Simulation summary

Compound & Space group & Case & Theory & Result \\
\hline
zinc-blende beryllium sulfide & - & ε_biax = -2% in the (001) plane & vdW-DF3-opt2 & energy relative to the unstrained cell 6.817 meV/atom; mean in-plane stress, positive in tension -3.713 GPa \\
Mo15Co & Pm-3m, No. 221 & -0.75% uniaxial strain parallel to [111] & PBEsol & volume 15 Å³/atom \\
Ir2Sn2SeS & Pc, No. 7 & under biaxial strain of +2.4% in the (010) plane, other dimensions fixed & PBEsol & electron effective mass 2.09 m_e \\
TaNb3Mo3Al & R3 & +1.5% biaxial strain in the (11-20) plane, other dimensions held & MACE-MPA-0 (machine-learned potential) & energy relative to the unstrained cell 9.187 meV/atom; mean in-plane stress, positive in tension 5.505 GPa \\